With HSE, we obtain for the (101) face of cassiterite (tin(IV) oxide) (film thickness 8.0 Å) a computed band gap of 2.28 eV. As measured, bulk SnO2 (rutile, P42/mnm) has a band gap of 3.7 eV (0 K). Calculations on the (100) face of tetragonal YTi2Co2 in #139 (film thickness 4.1 Å) with GGA-PBEsol yield a computed band gap of 0.00 eV. With HSE, we obtain for the (110) face of orthorhombic MoPt2 in #71 (film thickness 6.8 Å) a computed band gap of 0.00 eV. With HISS, we obtain for monoclinic Sc2Cr2CSi2 in #12 a computed band gap of 0.00 eV.